Simulation summary

vlodavetsite (Ca₂Al(SO₄)₂ClF₂·4H₂O), (100)-oriented surface, O termination above O₂H₂, from the bulk band edges / r2SCAN / IP 7.91 eV
Ba₂H₆Mg (P3̄m1, trigonal), (0001)-oriented surface, Ba termination above 3 H, from the bulk band edges / HSE06 / IP 4.11 eV
Ca₃Co₂O₆ (C2/c, monoclinic), (111̄)-oriented surface, 2 Ca termination above 2 O, from the bulk band edges / HSE06 / IP 4.23 eV
LiBH₄·H₂O (P2₁/c, monoclinic), (100)-oriented surface, H termination above H and H, from the bulk band edges / HSE06 / IP 8.07 eV
C₆H₅Br₃Se (C2/c, monoclinic), (021)-oriented surface, H (out of HBr) termination above half a plane of C₂H₂Br₂, H, C, C, Br (out of HBr) and H, from the bulk band edges / r²SCAN+rVV10 / IP 6.57 eV
CaTa4O11 (P6322), (11-20) surface, ending in 2 O over half a plane of O, 2 Ta, 2 O, Ta and 2 O, from the bulk band edges / HSE06 / IP 8.91 eV
B₂Ca₂GeO₇ (P4̄2₁m, tetragonal), (101)-oriented surface, O (out of BO₃) termination above Ca, BO₂ (out of BO₃) and GeO, from the bulk band edges / HSE06 / IP 7.60 eV
B₉Cs₄S₉ (P1̄, triclinic), (11̄0)-oriented surface, S termination above Cs, from the bulk band edges / r2SCAN / IP 5.07 eV
high-pressure clinoenstatite (MgSiO3) (C2/c), (110) surface, ending in O over Mg, from the bulk band edges / r2SCAN / IP 7.73 eV
C₁₂H₈Hg₂I₄N₆ (P1̄, triclinic), (111)-oriented surface, 2 H termination above H, C₂N₂ (out of C₂N₂I) and CN, from the bulk band edges / r²SCAN+rVV10 / IP 5.81 eV
TeO₂ (tellurium dioxide) (C2/c, monoclinic), (110)-oriented surface, O termination above Te, from the bulk band edges / HSE06 / IP 6.26 eV
tetragonal LaOF (P4/nmm), (100) surface, ending in LaOF over LaOF, from the bulk band edges / r2SCAN / IP 5.02 eV
Ca₄GaNbO₈ (P2₁/c, monoclinic), (102̄)-oriented surface, Ca termination above O, from the bulk band edges / HSE06 / IP 4.59 eV
MnF₃ (manganese trifluoride) (C2/c, monoclinic), (101̄)-oriented surface, F termination above MnF, from the bulk band edges / HSE06 / IP 9.12 eV
CdHg₂MgTe₄ (I4̄2m, tetragonal), (102)-oriented surface, CdHg2MgTe4 termination above CdHg2MgTe4, from the bulk band edges / r²SCAN+rVV10 / IP 5.43 eV
ZnInAlO4 (Cmcm), (110) surface, ending in ZnAl over O, from the bulk band edges / r2SCAN / IP 6.30 eV
LaO₁₂Sb₅ (R3̄m, rhombohedral), (011̄2)-oriented surface, SbO₃ termination above O, from the bulk band edges / r2SCAN / IP 7.11 eV
BGa₇N₈ (Cm, monoclinic), (001)-oriented surface, N termination above Ga₂N, from the bulk band edges / HSE06 / IP 6.17 eV
Ba7Zr(BO3)6 (R-3), (10-11) surface, ending in Ba over 2 O, from the bulk band edges / r2SCAN / IP 4.16 eV
Ruddlesden–Popper FFeO₃Sr₂, (100)-oriented surface, FFeO3Sr2 termination above FFeO3Sr2, from the bulk band edges / r²SCAN+U / IP 4.03 eV
K₂MoOCl₅ (potassium oxopentachloromolybdate(V)) (Pnma, orthorhombic), (100)-oriented surface, half a plane of O₂Cl₂ termination above Mo, 2 Cl, 2 K, Cl, 2 Cl, Cl, 2 K, 2 Cl, Mo and O₂Cl₂, from the bulk band edges / r²SCAN+rVV10 / IP 6.55 eV
Ba₂O₂₁Ta₆Te₂ (C2/m, monoclinic), (201̄)-oriented surface, half a plane of O termination above 3 O, from the bulk band edges / HSE06 / IP 7.70 eV
Ba₆Fe₈S₁₅ (I4/m, tetragonal), (101)-oriented surface, Fe termination above 3 S, from the bulk band edges / r2SCAN / IP 4.98 eV
SnSe5 (C2/m), (40-1) surface, ending in Se over Se, Se and Se, from the bulk band edges / r²SCAN+rVV10 / IP 6.04 eV
Cu₂GaInSe₂Te₂ (C2, monoclinic), (110)-oriented surface, Cu termination above Se, from the bulk band edges / HSE06 / IP 5.33 eV
KBrO₄ (potassium perbromate) (Pnma, orthorhombic), (100)-oriented surface, O termination above K, from the bulk band edges / r2SCAN / IP 7.51 eV
Ca₂O₄Ti (Fddd, orthorhombic), (001)-oriented surface, 2 O termination above Ca₂Ti, from the bulk band edges / HSE06 / IP 7.59 eV
NbO₅V (Pnma, orthorhombic), (101)-oriented surface, O termination above 2 O and V, from the bulk band edges / HSE06 / IP 10.18 eV
CsTaB2O6 (Pmn21), (110) surface, ending in BO2 over 2 O, from the bulk band edges / HSE06 / IP 7.03 eV
PbPo (lead polonide) (Fm3̄m, cubic), (100)-oriented surface, PbPo termination above PbPo, from the bulk band edges / r²SCAN+rVV10 / IP 4.74 eV
anhydrite (calcium sulphate) (Cmcm, orthorhombic), (010)-oriented surface, 2 O termination above CaS, from the bulk band edges / HSE06 / IP 8.54 eV
podlesnoite (BaC₂Ca₂F₂O₆), (100)-oriented surface, half a plane of BaF₂ termination above CaO, from the bulk band edges / HSE06 / IP 6.68 eV